DFT results

HSE06@PBE predicts that Ca1 Mg2 Sb2 in P-3m1 has a theoretical direct gap E$_{g}$,dir of 1.991 eV.
SevenNet-0 (machine-learned potential) gives ordered Sn$_{0.375}$Si$_{0.125}$Ge$_{0.5}$ in P-43m an average volume per atom of 28 Å3/atom.
LAK predicts that Mg1 O8 W2 Zn1 in P2 has a theoretical largest spacing between adjacent energy levels near the Fermi level of 3.473 eV and a theoretical electronic gap between occupied and empty levels of 3.473 eV.
rev-vdW-DF2 predicts that Hg1 Se1 Sn1 Te1 in Pm (under -1.6% of biaxial strain in the (100) plane ({100} on the underlying tetragonal axes)) (remark: doubtful) has a density of states within about 0.4 eV of the Fermi energy of 0.374 states/eV per atom.
HSE06@PBE predicts that the (11-20) surface of AlBN2 in P3m1 (8.6 Å film) has an ionization potential of 6.0 eV.
DFT (PBEsol) gives a neutral $\mathrm{V_{P}}$ center (4-fold site) in Nb1 P2 in C2/m (36-atom cell) a maximum host-atom displacement of 0.200 angstrom.
DFT (PBEsol) predicts that InAlO3 in C2/m has an effective mass of electrons of 0.29 m₀.
MACE-MPA-0 (machine-learned potential) gives a neutral $\mathrm{V_{O}}$ center (next to 2 Hf and 1 Sn) in Hf1 O4 Sn1 in Cmmm (24-atom cell, from the pure elements) an E$_{form}$ of 5.0 eV.